{"formula": "bulk solid Zr(NO3)4", "case": "molecular crystal, space group P21/c, Z = 4 in the primitive cell, hypothetical structure based on the Ti analogue", "xc": "rev-vdW-DF2", "mean Zr-O bond length [Å]": 2.217, "shortest intermolecular O-N contact [Å]": 2.86, "shortest intermolecular O-O contact [Å]": 2.91, "shortest intermolecular N-N contact [Å]": 3.70, "shortest intermolecular Zr-O contact [Å]": 4.06}
{"formula": "solid Zr(C13H14)(OMe)(Me) (C13H14 has SMILES CC(C)(c1ccc[cH-]1)c1ccc[cH-]1)", "case": "4 formula units per primitive cell of the P21/c molecular crystal", "xc": "rev-vdW-DF2", "mean Zr-O bond length [Å]": 1.951, "mean Zr-C bond length [Å]": 2.514, "shortest intermolecular H-H contact [Å]": 2.04, "shortest intermolecular C-H contact [Å]": 2.73, "shortest intermolecular O-H contact [Å]": 2.53}
{"formula": "solid Zr(C8H14NO2)2(OtBu)2 (C8H14NO2 has SMILES CC1(C)COC(C(C)(C)[O-])=N1)", "case": "molecular crystal, space group P21/c, 4 formula units per primitive cell, an ordered model of a disordered crystal", "xc": "rev-vdW-DF2", "mean Zr-O bond length [Å]": 2.027, "mean Zr-N bond length [Å]": 2.406, "shortest intermolecular C-H contact [Å]": 2.73, "shortest intermolecular H-H contact [Å]": 2.17, "shortest intermolecular O-H contact [Å]": 2.64}